Simulation summary

## gas-phase reaction PH2(tBu) + NH3 → PH2(NH2) + isobutane
ωB97M-V//PBE0-D3(BJ) results
remark: not checked against measurements; the barrier from the reactants' complex may be much higher
one-step barrier height in enthalpy at 298 K with respect to the free reactants: 285.8 kJ/mol
Δ‡G (one step, 298 K, 1 bar, from separated reactants): 329 kJ/mol
Δ‡G (one step, 500 K, 1 bar, from separated reactants): 359 kJ/mol
Δ‡G (one step, 700 K, 1 bar, from separated reactants): 390 kJ/mol

## Si–O bond rupture on acid hydrolysis of Si(CH3)3-OSi(CH3)3 with H3O⁺ in aqueous medium, microsolvated by 3 additional H2O, c(etchant) = 1 mol/L, direct path without an adduct
B3LYP-D4/C-PCM results
remark: this method missed its lab check; a structure keeps a stray imaginary mode; probably too high, as the hydronium must stay beside the bond
ΔG(lower → upper point) at T = 25 °C using the barrier-determining pair from ωB97M-V: 94.6 kJ/mol

## a single Ir adatom on bare RuAl(110), unreacted with the surface
RPBE results
remark: the same calculation in r2SCAN+rVV10 missed its lab check
binding energy relative to the free atom (positive = bound): 5.31 eV

## SiCl2OC(CH3)(CHC(CH3)(O))(a) fragmentation to acac(a) + SiCl2(a) on (011)-oriented PtSi with a terminating layer of Si (axes chosen so that b < a < c), acac: acetylacetonate
r²SCAN+rVV10//rev-vdW-DF2 results
remark: the same calculation in rev-vdW-DF2 missed its lab check; the barrier may be far too high, as the path may not begin at the reactant's lowest pose
activation barrier relative to the adsorbed reactant: 1.89 eV